DFT results

1. hydroxylated monoclinic HfO2(-111), with 2.3 terminal OH and 2.3 bridging OH per nm², surface Hf atom (bonded to 6 O, and to Br of the adsorbate; 1.9 Å below the adsorbate-free surface's top heavy atom) beside intact adsorbed Br2, coverage 0.76 per nm²: PBEsol ΔSCF on r2SCAN+rVV10 geometries (remark: its lab check passed, but had no case like this; its calibration, in a metal, may not carry over; less sure for a transition metal in a compound) Hf 4f7/2 binding energy (referenced to the vacuum level of the adsorbate-free surface, calibrated to one measured line) 21.11 eV